First-principles data

PBEsol run on BaSi2 (space group P4332), -1% biaxial strain in the (111) plane finished: E_strained − E_unstrained = 2.179 meV per atom, direction-averaged in-plane stress σ_ip (positive for tension) = -1.399 GPa
r²SCAN run on Na2AgBr3 (space group Immm) finished: theoretical energy band gap = 2.78 eV